{"formula": "Si-Ge bond breaking by F⁻(aq) in SiGe modeled as a SiF3-GeH3 cluster", "case": "3 further explicit waters, etchant at 1 mol/L, associative path", "xc": "r²SCAN-D4/SMD//B3LYP-D4", "remark": "this method missed its lab check; no saddle was found, so a constrained structure stands in for it; in ωB97M-V/SMD it lies below a neighboring minimum, so is no barrier from that side", "Gibbs energy of the first transition state relative to the separated reactants (Si-F forms, 25 °C) [kJ/mol]": 28.5}
{"formula": "aqueous SiH2F-GeH3 + OH⁻ reaction (Si–Ge cleavage, SiGe cluster model)", "case": "3 further explicit waters, etchant at 1 mol/L, associative path", "xc": "DLPNO-CCSD(T)/CBS//B3LYP-D4 plus ωB97M-V/SMD solvation", "remark": "this method missed its lab check; no saddle was found, so a constrained structure stands in for it; in ωB97M-V/SMD it lies below a neighboring minimum, so is no barrier from that side", "Gibbs energy of the first transition state relative to the separated reactants (Si-O forms and H transfer, 25 °C) [kJ/mol]": 32.4}
{"formula": "aqueous-phase oxidation of GeH2(SiH3)-SiH3 (a model cluster for SiGe) with H2O2 at the Ge-Si bond", "case": "3 further explicit waters, etchant at 1 mol/L, multistep oxidation", "xc": "r²SCAN-D4/SMD//B3LYP-D4", "remark": "this method missed its lab check; in ωB97M-V/SMD it lies below a neighboring minimum, so is no barrier from that side", "Gibbs energy of the first transition state relative to the separated reactants (Si-O forms and 2 H transfers, 25 °C) [kJ/mol]": 80.3}
{"formula": "HF2⁻-induced rupture of the Si–Br bond of SiH3-Br in aqueous media", "case": "3 further explicit waters, etchant at 1 mol/L, associative path", "xc": "PBE0-D3(BJ)/SMD//B3LYP-D4", "remark": "this method missed its lab check; no saddle was found, so a constrained structure stands in for it; in ωB97M-V/SMD it lies below a neighboring minimum, so is no barrier from that side", "Gibbs energy of the first transition state relative to the separated reactants (Si-F forms, 25 °C) [kJ/mol]": 27.2}
{"formula": "HF-assisted hydrolysis of the Si–Si bond in the silicon cluster model Si(OH)3-SiH3 in aqueous solution", "case": "3 further explicit waters, etchant at 1 mol/L, associative path", "xc": "ωB97M-V/C-PCM//B3LYP-D4", "remark": "this method missed its lab check; in ωB97M-V/SMD it lies below a neighboring minimum, so is no barrier from that side", "Gibbs energy of the first transition state relative to the separated reactants (Si-O forms, 25 °C) [kJ/mol]": 63.9}
{"formula": "aqueous Ge(SiH3)F2-SiH3 + OH⁻ reaction (Ge–Si cleavage, SiGe cluster model)", "case": "3 further explicit waters, etchant at 1 mol/L, associative path", "xc": "LC-ωPBE-D3(BJ)/SMD//B3LYP-D4", "remark": "this method missed its lab check; no saddle was found, so a constrained structure stands in for it", "Gibbs energy of the first transition state relative to the separated reactants (Ge-O forms, 25 °C) [kJ/mol]": 33.7}
{"formula": "reaction of H2O2 with Ga(OH)2(H2O)–OGa(OH)2(H2O) (model compound for Ga2O3) in water that cleaves the Ga–O linkage but not the reagent's O–O bond", "case": "3 further explicit waters, etchant at 1 mol/L, a path on which the metal first binds the new group", "xc": "LC-ωPBE-D3(BJ)/SMD//B3LYP-D4", "remark": "this method missed its lab check; in ωB97M-V/SMD it lies below a neighboring minimum, so is no barrier from that side; includes the metal's uptake of water; the metal may hold too few waters; forms with a further bridge, which can be much lower, were left out", "Gibbs energy of the first transition state relative to the separated reactants (Ga-O forms, 25 °C) [kJ/mol]": 21.6, "Gibbs energy of the second transition state relative to the separated reactants (2 H transfers, 25 °C) [kJ/mol]": 16.5}
{"formula": "aqueous-phase reaction of the [B(OH)F2-F]⁻ anion with water to break the B-F bond", "case": "3 further explicit waters, in pure water, dissociative path", "xc": "DLPNO-CCSD(T)/CBS//B3LYP-D4 plus ωB97M-V/SMD solvation", "remark": "this method missed its lab check; no saddle was found, so a constrained structure stands in for it", "Gibbs energy of the first transition state relative to the separated reactants (B-F breaks, 25 °C) [kJ/mol]": 95.0}
{"formula": "reaction of H2SO4 with Ga(OH)2(H2O)–NHGa(OH)2(H2O) (model compound for GaN) that cleaves the Ga–N linkage in aqueous solution", "case": "3 further explicit waters, etchant at 1 mol/L, its parts already together, a path on which the metal first binds the new group", "xc": "LC-ωPBE-D3(BJ)/SMD//B3LYP-D4", "remark": "this method missed its lab check; the vibrations don't confirm a saddle; includes the metal's uptake of water; the metal may hold too few waters; forms with a further bridge, which can be much lower, were left out", "Gibbs energy of the first transition state relative to the separated reactants (Ga-O forms and H transfer, 25 °C) [kJ/mol]": -32.3}
{"formula": "Hf–O bond-breaking reaction of the HfO2 model cluster Hf(OH)3-OHf(OH)3 with HO2⁻ (O–O bond retained) in water", "case": "3 further explicit waters, etchant at 1 mol/L, a path on which the metal first binds the new group", "xc": "ωB97M-V/C-PCM//B3LYP-D4", "remark": "this method missed its lab check; in ωB97M-V/SMD it lies below a neighboring minimum, so is no barrier from that side; includes the metal's uptake of water; the metal may hold too few waters; forms with a further bridge, which can be much lower, were left out", "Gibbs energy of the first transition state relative to the separated reactants (Hf-O forms, 25 °C) [kJ/mol]": -164.5, "Gibbs energy of the second transition state relative to the separated reactants (H transfer, 25 °C) [kJ/mol]": -210.0}
{"formula": "Ge–H bond scission by HF2⁻(aq) in the Ge(GeH3)2F-H cluster model of germanium", "case": "3 further explicit waters, etchant at 1 mol/L, associative path", "xc": "ωB97M-V/SMD//B3LYP-D4", "remark": "this method missed its lab check; no saddle was found, so a constrained structure stands in for it", "Gibbs energy of the first transition state relative to the separated reactants (Ge-F forms, 25 °C) [kJ/mol]": 31.9}
{"formula": "Si–H bond cleavage in the silicon cluster model Si(SiH3)F2-H by OH⁻ in aqueous solution", "case": "3 further explicit waters, etchant at 1 mol/L, associative path", "xc": "DLPNO-CCSD(T)/CBS//B3LYP-D4 plus ωB97M-V/SMD solvation", "remark": "this method missed its lab check; no saddle was found, so a constrained structure stands in for it; in ωB97M-V/SMD it lies below a neighboring minimum, so is no barrier from that side", "Gibbs energy of the first transition state relative to the separated reactants (Si-O forms and H transfer, 25 °C) [kJ/mol]": 34.5}
{"formula": "aqueous GeF3-OGe(OH)3 + HF2⁻ reaction (Ge–O cleavage, GeO2 cluster model)", "case": "3 further explicit waters, etchant at 1 mol/L, associative path", "xc": "ωB97M-V/C-PCM//B3LYP-D4", "remark": "this method missed its lab check; no saddle was found, so a constrained structure stands in for it; in ωB97M-V/SMD it lies below a neighboring minimum, so is no barrier from that side", "Gibbs energy of the first transition state relative to the separated reactants (Ge-F forms and H transfer, 25 °C) [kJ/mol]": 5.2}
{"formula": "HF-assisted hydrolysis of the Si–Cl bond in SiH3-Cl in aqueous solution", "case": "3 further explicit waters, etchant at 1 mol/L, associative path", "xc": "DLPNO-CCSD(T)/CBS//B3LYP-D4 plus ωB97M-V/SMD solvation", "remark": "this method missed its lab check; no saddle was found, so a constrained structure stands in for it", "Gibbs energy of the first transition state relative to the separated reactants (Si-O forms, 25 °C) [kJ/mol]": 30.1}
{"formula": "the aqueous cleavage of the Ge-H bond of Ge(GeH3)2F-H (a cluster model of germanium) by F⁻", "case": "3 further explicit waters, etchant at 1 mol/L, associative path", "xc": "r²SCAN-D4/SMD//B3LYP-D4", "remark": "this method missed its lab check; no saddle was found, so a constrained structure stands in for it; in ωB97M-V/SMD it lies below a neighboring minimum, so is no barrier from that side", "Gibbs energy of the first transition state relative to the separated reactants (Ge-F forms, 25 °C) [kJ/mol]": 30.0}
{"formula": "Si–O bond cleavage in the low-k organosilicate cluster model Si(OSiH3)2(CH3)–OSiH3 by HF2⁻ with NH4⁺ in aqueous solution", "case": "3 further explicit waters, etchant at 1 mol/L, its parts already together, associative path", "xc": "r²SCAN-D4/SMD//B3LYP-D4", "remark": "this method missed its lab check; in ωB97M-V/SMD it lies below a neighboring minimum, so is no barrier from that side", "Gibbs energy of the first transition state relative to the separated reactants (Si-F forms, 25 °C) [kJ/mol]": 61.8, "Gibbs energy of the second transition state relative to the separated reactants (Si-O breaks and H transfer, 25 °C) [kJ/mol]": 63.9}
{"formula": "scission of the germanium–oxygen bond in GeF3-OSiH3 (a molecular model for the oxide of SiGe) by H3PO4 in water", "case": "3 further explicit waters, etchant at 1 mol/L, associative path", "xc": "ωB97M-V/C-PCM//B3LYP-D4", "remark": "this method missed its lab check; no saddle was found, so a constrained structure stands in for it", "Gibbs energy of the first transition state relative to the separated reactants (Ge-O forms and H transfer, 25 °C) [kJ/mol]": 40.5}
{"formula": "aqueous oxidation of the Si-H bond of Si(OSiH3)(SiH3)2-H (a cluster model of silicon's native oxide) by H2O2", "case": "3 further explicit waters, etchant at 1 mol/L, multistep oxidation", "xc": "LC-ωPBE-D3(BJ)/SMD//B3LYP-D4", "remark": "this method missed its lab check; in ωB97M-V/SMD it lies below a neighboring minimum, so is no barrier from that side", "Gibbs energy of the first transition state relative to the separated reactants (Si-O forms and 2 H transfers, 25 °C) [kJ/mol]": 73.0}
{"formula": "oxidation of the Ge–Ge bond in the germanium cluster model GeHF2–GeH3 by HO2⁻ in aqueous solution", "case": "3 further explicit waters, etchant at 1 mol/L, multistep oxidation", "xc": "ωB97M-V/C-PCM//B3LYP-D4", "remark": "this method missed its lab check; no saddle was found, so a constrained structure stands in for it; in ωB97M-V/SMD it lies below a neighboring minimum, so is no barrier from that side", "Gibbs energy of the first transition state relative to the separated reactants (Ge-O forms, 25 °C) [kJ/mol]": 23.5}
{"formula": "aqueous GeF3-SiH3 + OH⁻ reaction (Ge–Si cleavage, SiGe cluster model)", "case": "3 further explicit waters, etchant at 1 mol/L, associative path", "xc": "DLPNO-CCSD(T)/CBS//B3LYP-D4 plus ωB97M-V/SMD solvation", "remark": "this method missed its lab check; no saddle was found, so a constrained structure stands in for it; in ωB97M-V/SMD it lies below a neighboring minimum, so is no barrier from that side", "Gibbs energy of the first transition state relative to the separated reactants (Ge-O forms and H transfer, 25 °C) [kJ/mol]": 34.1}
{"formula": "Si–O bond-breaking reaction between H2O and the organosilicate low-k model compound Si(CH3)(OH)2-OSi(OH)3 in the aqueous phase", "case": "3 further explicit waters, in pure water, associative path", "xc": "LC-ωPBE-D3(BJ)/SMD//B3LYP-D4", "remark": "this method missed its lab check; in ωB97M-V/SMD it lies below a neighboring minimum, so is no barrier from that side", "Gibbs energy of the first transition state relative to the separated reactants (Si-O forms and 2 H transfers, 25 °C) [kJ/mol]": 97.7, "Gibbs energy of the second transition state relative to the separated reactants (Si-O breaks and H transfer, 25 °C) [kJ/mol]": 102.0}
{"formula": "the aqueous cleavage of the Si-N bond of SiF3-NHSiH3 (a cluster model of silicon nitride) by HF2⁻", "case": "3 further explicit waters, etchant at 1 mol/L, associative path", "xc": "ωB97M-V/SMD//B3LYP-D4", "remark": "this method missed its lab check; the vibrations don't confirm a saddle", "Gibbs energy of the first transition state relative to the separated reactants (Si-F forms, 25 °C) [kJ/mol]": 23.5}
{"formula": "the aqueous cleavage of the Si-Si bond of Si(OH)3-SiH3 (a cluster model of silicon) by water", "case": "1 further explicit water, in pure water, associative path", "xc": "ωB97M-V/SMD//B3LYP-D4", "remark": "this method missed its lab check; in ωB97M-V/SMD it lies below a neighboring minimum, so is no barrier from that side", "Gibbs energy of the first transition state relative to the separated reactants (Si-O forms, 25 °C) [kJ/mol]": 65.3}
{"formula": "oxidation by aqueous H2O2 of the Si–Si bond in silicon modeled as a SiH2(OH)–Si(OH)3 cluster", "case": "3 further explicit waters, etchant at 1 mol/L, multistep oxidation", "xc": "DLPNO-CCSD(T)/CBS//B3LYP-D4 plus ωB97M-V/SMD solvation", "remark": "this method missed its lab check; in ωB97M-V/SMD it lies below a neighboring minimum, so is no barrier from that side", "Gibbs energy of the first transition state relative to the separated reactants (Si-O forms and 2 H transfers, 25 °C) [kJ/mol]": 87.6}
{"formula": "aqueous oxidation of the Si-H bond of Si-H at a corner of a ten-atom cage cut from silicon and capped with H, as on a (111) face (a cluster model of silicon) by H2O2", "case": "3 further explicit waters, etchant at 1 mol/L, multistep oxidation", "xc": "LC-ωPBE-D3(BJ)/SMD//B3LYP-D4", "remark": "this method missed its lab check; in ωB97M-V/SMD it lies below a neighboring minimum, so is no barrier from that side", "Gibbs energy of the first transition state relative to the separated reactants (Si-O forms and 2 H transfers, 25 °C) [kJ/mol]": 111.0}
{"formula": "the aqueous oxidation of the Si-Ge bond of SiH(SiH3)2-GeH3 (a cluster model of SiGe) by H2O2", "case": "3 further explicit waters, etchant at 1 mol/L, multistep oxidation", "xc": "ωB97M-V/SMD//B3LYP-D4", "remark": "this method missed its lab check; in ωB97M-V/SMD it lies below a neighboring minimum, so is no barrier from that side", "Gibbs energy of the first transition state relative to the separated reactants (Si-O forms and 2 H transfers, 25 °C) [kJ/mol]": 102.6}
{"formula": "the aqueous cleavage of the Si-O bond of Si(OH)3-OH by H2O2 (keeping its O-O bond)", "case": "3 further explicit waters, etchant at 1 mol/L, associative path", "xc": "DLPNO-CCSD(T)/CBS//B3LYP-D4 plus ωB97M-V/SMD solvation", "remark": "this method missed its lab check; in ωB97M-V/SMD it lies below a neighboring minimum, so is no barrier from that side", "Gibbs energy of the first transition state relative to the separated reactants (Si-O forms and H transfer, 25 °C) [kJ/mol]": 81.3, "Gibbs energy of the second transition state relative to the separated reactants (H transfer, 25 °C) [kJ/mol]": 79.6}
{"formula": "the aqueous oxidation of the Si-Si bond of Si(SiH3)(OH)2-SiH3 (a cluster model of silicon) by H2O2 with HCl", "case": "3 further explicit waters, etchant at 1 mol/L, its parts already together, multistep oxidation", "xc": "PBE0-D3(BJ)/SMD//B3LYP-D4", "remark": "this method missed its lab check; in ωB97M-V/SMD it lies below a neighboring minimum, so is no barrier from that side", "Gibbs energy of the first transition state relative to the separated reactants (Si-O forms and H transfer, 25 °C) [kJ/mol]": 56.1}
{"formula": "SiH2(OH)-Si(SiH3)3 + CH3CO3H reaction (aqueous Si-Si oxidation, cluster model of Si)", "case": "3 further explicit waters, etchant at 1 mol/L, multistep oxidation", "xc": "PBE0-D3(BJ)/SMD//B3LYP-D4", "remark": "this method missed its lab check; in ωB97M-V/SMD it lies below a neighboring minimum, so is no barrier from that side", "Gibbs energy of the first transition state relative to the separated reactants (Si-O forms and H transfer, 25 °C) [kJ/mol]": 63.6}
{"formula": "the aqueous cleavage of the Ge-Ge bond of GeH2(GeH3)-GeH3 (a cluster model of germanium) by F⁻", "case": "3 further explicit waters, etchant at 1 mol/L, direct path with no adduct", "xc": "LC-ωPBE-D3(BJ)/SMD//B3LYP-D4", "remark": "this method missed its lab check; no saddle was found, so a constrained structure stands in for it", "Gibbs energy of the first transition state relative to the separated reactants (Ge-F forms and Ge-Ge breaks, 25 °C) [kJ/mol]": 163.0}
{"formula": "Ge–Ge bond rupture on H₂O attack in aqueous medium (germanium represented by the cluster GeH2F–GeH3)", "case": "3 further explicit waters, in pure water, associative path", "xc": "LC-ωPBE-D3(BJ)/SMD//B3LYP-D4", "remark": "this method missed its lab check; in ωB97M-V/SMD it lies below a neighboring minimum, so is no barrier from that side", "Gibbs energy of the first transition state relative to the separated reactants (Ge-O forms and 2 H transfers, 25 °C) [kJ/mol]": 82.9, "Gibbs energy of the third transition state relative to the separated reactants (H transfer, 25 °C) [kJ/mol]": 143.9}
{"formula": "the aqueous oxidation of the Si-Si bond of SiH(OSiH3)(SiH3)-SiH3 (a cluster model of silicon's native oxide) by H2O2", "case": "3 further explicit waters, etchant at 1 mol/L, multistep oxidation", "xc": "PBE0-D3(BJ)/SMD//B3LYP-D4", "remark": "this method missed its lab check; in ωB97M-V/SMD it lies below a neighboring minimum, so is no barrier from that side", "Gibbs energy of the first transition state relative to the separated reactants (Si-O forms and 2 H transfers, 25 °C) [kJ/mol]": 69.6}